MnP-type tungsten monophosphide (100) in Pnma, 5.8 Å film
functional: PBEsol
E_vac − EF: 5.11 eV

Pt3Sc2Si2 (010) in Pbam, 13.0 Å film
functional: PBE
E_vac − EF: 3.37 eV

PtIrGeSi (010) in P21/m, 5.4 Å film
functional: LDA
E_vac − EF: 4.82 eV

Heusler InCu2Sc (110) in Fm-3m, 4.5 Å film
functional: PBEsol
E_vac − EF: 4.03 eV

1T-chromium ditelluride in P-3m1, freestanding sheet, 1 layer
functional: RPBE
E_vac − EF: 5.04 eV

zinc metal (Zn), (0001)-oriented film, about 7 Å thick
functional: PBEsol
E_vac − EF: 4.52 eV

Nb2CN (11-20) in P3m1, 6.5 Å film
functional: PBEsol
E_vac − EF: 3.83 eV

CsRb4Ca2As3 in I4/mmm, (100) surface, 8.2 Å film
functional: PBE
E_vac − EF: 2.04 eV